{"compound": "orthorhombic titanium disilicide (TiSi2)", "space_group": "Cmcm", "system": "interstitial N diffusion, N adjacent to 3 Si and 1 Ti at the highest saddle for diffusion parallel to the (010) plane", "method": "r2SCAN", "energy ħω of the lower of the two N modes transverse to the diffusion path (frozen lattice) [meV]": 64, "higher N vibrational frequency ħω normal to the jump path in a rigid host lattice [meV]": 101}